DFT results

orthorhombic Pt5Cu (Cmmm)
functional: TPSS
density of states within about 0.2 eV of the Fermi level: 1.019 states/eV per atom

simple cubic tin
functional: rSCAN
density of states within about 0.2 eV of the Fermi level: 0.554 states/eV per atom

Li3BiTe4 (I4/mmm)
functional: vdW-DF3-opt1
density of states within about 0.2 eV of the Fermi level: 0.930 states/eV per atom

hexagonal ZrCo5 (P6/mmm)
functional: HSEsol
density of states within about 0.2 eV of the Fermi level: 0.459 states/eV per atom
spin polarisation near the Fermi level: -19.00 %
largest spin moment on one atom: 1.982 μB